PBE predicts that full-Heusler Fe2NbGa has a magnetic moment of 0.00 μ_B/atom.